compound; case; method; remark; E_form,min + E_mig (long-range), charge +1 [eV]
amorphous gallium zinc oxide (Ga:Zn = 2:1 in atomic ratio) with interstitial hydrogen; realization no. 2 of the 168-atom cell, electron chemical potential at the CBM, atomic reference ½H2; HSE06 (relaxed in HSE06); "a learned potential made the glass; the activation energy is too high, to judge by measurements"; 0.69